Calculated properties

When zinc-blende zinc telluride (110) on top of orthorhombic germanium selenide (001) is calculated with r2SCAN+rVV10, the ideal work of separation is 0.27 J/m^2, the minimum atom–atom distance between film and substrate is 2.48 Å and the interfacial dipole is 0.08 eV.

When orthorhombic dicobalt silicide (001) on top of hexagonal vanadium aluminum carbide (0001) is calculated with r2SCAN+rVV10, the ideal work of separation is 5.26 J/m^2, the minimum atom–atom distance between film and substrate is 2.26 Å and the contact potential difference (CPD) is -0.18 eV.

When cubic LaRu2(111) on top of hexagonal lithium peroxide (0001) is calculated with r2SCAN+rVV10 (remark: this method failed a lab check: work of separation), the ideal work of separation is 5.31 J/m^2.

We ran r2SCAN+rVV10 on L12 CuAu3(110) on top of cubic cadmium sulfide (110) (remark: this method failed a lab check: work of separation) and found that its ideal work of separation is 1.39 J/m^2.

When C2/c Lu2SiO5(10-1) on P63cm GdInO3(10-10) is calculated with r2SCAN+rVV10, the ideal work of separation is 2.40 J/m^2, the minimum atom–atom distance between film and substrate is 2.13 Å and the interfacial dipole is 1.47 eV.

We ran r2SCAN+rVV10 on Fm-3m TaN(100) on Ia-3 Lu2O3(100) (remark: this method failed a lab check: work of separation) and found that its ideal work of separation is 1.79 J/m^2.

When hexagonal nickel antimonide (0001) on top of β-YSF(0001) is calculated with r2SCAN+rVV10 (remark: this method failed a lab check: work of separation), the ideal work of separation is 1.02 J/m^2.

We ran r2SCAN+rVV10 on P63mc CdS(10-10) on R-3 CrI3(0001) and found that its ideal work of separation is 0.26 J/m^2, its minimum atom–atom distance between film and substrate is 3.61 Å and its interfacial dipole is 0.40 eV.